DFT results

Task: estimate the PBEsol result for B2NP (P3m1) (remark: doubtful: the gap is so narrow that the bands may be crossed or inverted).
Answer: theoretical energy band gap 0.13 eV

Task: estimate the r2SCAN result for NiCu3 (P4/mmm).
Answer: theoretical energy band gap 0.00 eV
Experimentally, Cu0.75Ni0.25 (alloy, Fm-3m) has a band gap of 0 eV (metallic, no gap).